Within r²SCAN, Y2ScRhGa3Sn2 [Amm2] is found to have a shear modulus of 47.2 GPa, a Young's modulus of 118 GPa, a Poisson ratio of 0.25, a density of 6.79 g/cm³, a hydrostatic bulk modulus of 78.6 GPa and a universal anisotropy index of 0.72.
Within r²SCAN, Ca2MgCu4Si3 [P-4m2] is found to have a shear modulus of 43.2 GPa, a Young's modulus of 111 GPa, a Poisson ratio of 0.29, a density of 4.37 g/cm³, a hydrostatic bulk modulus of 86.8 GPa and a universal anisotropy index of 0.29.
TiFeRhPt [I-4m2] was studied in r²SCAN, where its shear modulus equals 84.9 GPa, its Young's modulus equals 225 GPa, its Poisson ratio equals 0.32, its density equals 11.8 g/cm³, its hydrostatic bulk modulus equals 212 GPa and its universal anisotropy index equals 0.51.
Y8Si3AsTe3 [R-3m] was studied in r2SCAN+rVV10, where its shear modulus equals 41.0 GPa, its Young's modulus equals 101 GPa, its Poisson ratio equals 0.23, its density equals 4.93 g/cm³, its hydrostatic bulk modulus equals 62.7 GPa and its universal anisotropy index equals 0.74.
SrFe(SeO4)2 [P-1] was studied in r2SCAN+U, where its shear modulus equals 30.0 GPa, its Young's modulus equals 77.0 GPa, its Poisson ratio equals 0.28, its density equals 4.57 g/cm³, its hydrostatic bulk modulus equals 57.3 GPa and its universal anisotropy index equals 0.67.
YMg2Pt [Cmcm] was studied in r²SCAN, where its shear modulus equals 32.2 GPa, its Young's modulus equals 84.1 GPa, its Poisson ratio equals 0.31, its density equals 6.34 g/cm³, its hydrostatic bulk modulus equals 72.3 GPa and its universal anisotropy index equals 0.63.
Within r2SCAN+U, WP4O12 [C2/c] is found to have a shear modulus of 33.2 GPa, a Young's modulus of 82.7 GPa, a Poisson ratio of 0.25, a density of 3.57 g/cm³, a hydrostatic bulk modulus of 39.9 GPa and a universal anisotropy index of 5.5.
Within r²SCAN, Nd2HgO4 [C2/m] is found to have a shear modulus of 45.0 GPa, a Young's modulus of 119 GPa, a Poisson ratio of 0.32, a density of 7.85 g/cm³, a hydrostatic bulk modulus of 103 GPa and a universal anisotropy index of 0.55.